amorphous HfO2 with a surface F density of 6.7 nm⁻², reaction F* + HfCl4 → Cl* + HfFCl3, slab cell with a surface area of 1.19 nm²; HSE06-D3(BJ)//r²SCAN+rVV10 (remark: r2SCAN+rVV10 missed its lab check on barriers; one patch of a glass that a learned potential made; the saddle may be that of another motion; the slab has a lower form); transition-state energy (relative to the separated reactants): -1.30 eV